Crystal  Symmetry  Case  Theory  Remark  Result
CoIrRu$_{6}$  Pm$\bar{3}$, No. 200  -  DFT-PBEsol  -  cell volume per atom 13 A^3/atom
Ag$_{2}$LiPSe$_{4}$  I$\bar{4}$, No. 82  -  GW (G0W0@r2SCAN)  -  calculated direct gap E$_{g}$,dir 2.234 eV
Bi$_{2}$O$_{6}$Sr  P$\bar{3}$1m, No. 162  +3% uniaxial strain along [11-20], other dimensions held  MACE-MPA-0+D3(BJ) (machine-learned potential)  -  ΔE vs. the undeformed cell 7.418 meV/atom; uniaxial stress (+ tensile, − compressive) 4.646 GPa
AgLa$_{2}$Si$_{2}$  C2/m, No. 12  -  PET-OMAD-S (machine-learned potential)  -  heat of formation -0.7 eV/atom
SrN6  P21/m  -  HSE06+BSE  -  ground-state direct-exciton binding energy 2.483 eV; refractive index n at 589 nm with electron-hole interaction 1.833
Co$_{6}$CrV  P$\bar{6}$m2, No. 187  -  WC  doubtful: it includes the strain energy of another functional's geometry  heat of formation -0.1 eV/atom
BaGd$_{2}$Se$_{3}$  P$\bar{3}$m1, No. 164  on the lattice of BaLa2Se3  DFT-PBEsol  -  DOS within ~0.2 eV of E$_{F}$ 1.718 states/eV per atom; spin polarisation near the Fermi level -76.65 %; Hill shear modulus 29.43 GPa; modulus of elasticity (Hill average) 70.91 GPa; C$_{11}$ 75.59 GPa; C$_{12}$ 15.92 GPa
TiHf2TaO8  C222  -  DFT-HSE06  not the ground state  calculated band gap E$_{g}$ 2.2 eV
C$_{2}$GaMo$_{4}$Ni  P$\bar{6}$m2, No. 187  -  DFT-PBEsol  -  DOS within ~0.2 eV of E$_{F}$ 0.817 states/eV per atom
As$_{2}$Ga$_{2}$NSb  P3m1, No. 156  -  HSEsol  -  DOS within ~0.4 eV of E$_{F}$ 0.225 states/eV per atom
PuTl$_{3}$  Pm$\bar{3}$m, No. 221  +3% biaxial strain in the (111) plane  TM  -  net magnetic moment μ 0.0 μB/atom
BaCo$_{2}$Ge  P6$_{3}$/mmc, No. 194  at 6 GPa  SevenNet-l3i5 (machine-learned potential)  -  cell volume per atom 19 A^3/atom
Cu$_{2}$LuSi  Cmcm, No. 63  -1% biaxial strain in the (100) plane  DFT-r2SCAN  -  DOS within ~0.2 eV of E$_{F}$ 0.400 states/eV per atom; ΔE vs. the undeformed cell 2.077 meV/atom; average of the two in-plane principal stresses (tension taken as positive) -1.616 GPa
PtCu  Cmmm  -  MEAM (force field)  -  cell volume per atom 14 A^3/atom
ordered Ga$_{2}$Te$_{0.75}$Se$_{0.25}$  Amm2, No. 38  -  HISS  -  DOS within ~0.4 eV of E$_{F}$ 0.225 states/eV per atom
Co$_{9}$Hf$_{2}$Ta  R$\bar{3}$m, No. 166  -  DFT-r2SCAN  -  cell volume per atom 12 A^3/atom